Calculated properties

Task: estimate the PBEsol on r2SCAN+rVV10 geometries result for a freestanding HfO2 membrane with (001) faces and 6 cation layers, derived from the antipolar orthorhombic Pbca polymorph (indexed using lattice constants 10.0 × 5.2 × 5.0 Å, uncoated, 1 V_O and 2 Hf-site La per lateral cell of 52 Å², dopants confined to the second cation plane from the top) (remark: the same calculation in r2SCAN+rVV10 missed its lab check; includes a lasting rearrangement of the host).
Answer: energy change on moving La from the middle of the film to the given site (negative if favorable) -0.356 eV per La

Q: What does r2SCAN on r2SCAN+rVV10 geometries give for a free-standing (111) film of 6 cation layers cut from polar orthorhombic (Pca21) ZrO2 (polar axis c, with 1 × (OH⁻ added on the positive face and H⁺ added on the negative face), doped with 2 La for Zr and 1 O vacancy per 46 Å² cell, dopants in the outermost cation layer at the polarization's negative face) (remark: the same calculation in r2SCAN+rVV10 missed its lab check; includes a lasting rearrangement of the host; the doped film is only metastable with the dopants in the middle)?
A: The energy change on moving La from the middle of the film to the given site (negative if favorable) is -1.058 eV per La.